First-principles data

With r²SCAN+rVV10, we obtain for a Hf atom (in Cl3Hf; bonded to 3 Cl, and to 2 O of the surface) of the adsorbed product of the step O-H* + HfCl4 → O-HfCl3* + HCl on hydroxylated anatase TiO2(001) surface (4.7 terminal OH/nm²) (θ = 0.78 nm⁻²) (remark: the real surface's full reconstruction is left out; the product may have lower forms) a shortest Hf-Cl bond distance of 2.34 Å, a longest Hf–Cl bond of 2.39 Å, a shortest adsorbate–surface Hf–O distance of 1.95 Å, a maximum bond length r_max(Hf–O_surf) of 2.18 Å and a z coordinate relative to the highest non-hydrogen atom of the slab without adsorbate of 1.4 Å. With r²SCAN+rVV10, we obtain for a Hf atom (in Cl3Hf; bonded to 3 Cl, and to 3 Ir of the surface) of the adsorbed product of the step HfCl4 → HfCl3* + Cl* on bare Ir(111) (coverage 0.98 per nm²) (remark: the product may have lower forms) a shortest Hf-Cl bond distance of 2.33 Å, a longest Hf–Cl bond of 2.41 Å, a shortest adsorbate–surface Hf–Ir distance of 2.60 Å, a maximum bond length r_max(Hf–Ir_surf) of 3.15 Å and a z coordinate relative to the highest non-hydrogen atom of the slab without adsorbate of 2.4 Å. With r²SCAN+rVV10, we obtain for a Hf atom (in Cl3Hf; bonded to 3 Cl, and to 2 F of the surface) of reacted HfCl4 (split into Cl3FHf (with F from the slab, on F) and Cl (on Si)) on F-capped Si(111) with F bonded 1:1 to the top-layer Si atoms (θ = 0.87 nm⁻²) (remark: an idealized termination; other products may be lower) a shortest Hf-Cl bond distance of 2.30 Å, a longest Hf–Cl bond of 2.31 Å, a shortest adsorbate–surface Hf–F distance of 1.93 Å, a maximum bond length r_max(Hf–F_surf) of 2.49 Å and a z coordinate relative to the highest non-hydrogen atom of the slab without adsorbate of 1.9 Å. Calculations on a Hf atom (in Cl3Hf; bonded to 3 Cl, and to 2 O of the surface) of the adsorbed product of the step HfCl4 → HfCl3* + Cl* on bare Cu2O(111) (coverage 0.81 per nm²) with r²SCAN+rVV10 (remark: another termination may be more stable; the surface is metastable, as it has a lower form; the product may have lower forms) yield a shortest Hf-Cl bond distance of 2.35 Å, a longest Hf–Cl bond of 2.59 Å, a shortest adsorbate–surface Hf–O distance of 1.92 Å, a maximum bond length r_max(Hf–O_surf) of 1.99 Å and a z coordinate relative to the highest non-hydrogen atom of the slab without adsorbate of 1.4 Å. With r²SCAN+rVV10, we obtain for a Hf atom (bonded to 4 Cl, and to 2 N of the surface) of intact adsorbed HfCl4 on β-Si3N4(10-10) surface with 4.5 NH2 and 4.5 NH groups per nm² (θ = 0.76 nm⁻²) a shortest Hf-Cl bond distance of 2.36 Å, a longest Hf–Cl bond of 2.47 Å, a shortest adsorbate–surface Hf–N distance of 2.30 Å, a maximum bond length r_max(Hf–N_surf) of 2.31 Å and a z coordinate relative to the highest non-hydrogen atom of the slab without adsorbate of 1.7 Å. Calculations on a Hf atom (bonded to 4 Cl, and to 2 O of the surface) of intact adsorbed HfCl4 on (101)-oriented α-cristobalite SiO2 with a single-silanol surface concentration of 4.9 × 10¹⁴ cm⁻² (θ = 0.61 nm⁻²) with r²SCAN+rVV10 yield a shortest Hf-Cl bond distance of 2.30 Å, a longest Hf–Cl bond of 2.41 Å, a shortest adsorbate–surface Hf–O distance of 2.29 Å, a maximum bond length r_max(Hf–O_surf) of 2.49 Å and a z coordinate relative to the highest non-hydrogen atom of the slab without adsorbate of 1.2 Å. Calculations on a Hf atom (bonded to 4 Cl and H) of intact adsorbed HfCl4 on Si0.5Ge0.5(100)-(2×1):H with one H per dimer atom (θ = 0.82 nm⁻²) with r²SCAN+rVV10 (remark: one random arrangement of the alloy) yield a shortest Hf-Cl bond distance of 2.30 Å, a longest Hf–Cl bond of 2.32 Å, a hafnium–hydrogen bond length of 2.31 Å and a z coordinate relative to the highest non-hydrogen atom of the slab without adsorbate of 3.1 Å. Calculations on a Hf atom (bonded to 4 Cl, and to Ni of the surface) of intact adsorbed HfCl4 on bare NiAl(110) (coverage 1.08 per nm²) with r²SCAN+rVV10 yield a shortest Hf-Cl bond distance of 2.45 Å, a longest Hf–Cl bond of 2.46 Å, an adsorbate–surface Hf–Ni bond length of 2.39 Å and a z coordinate relative to the highest non-hydrogen atom of the slab without adsorbate of 2.2 Å.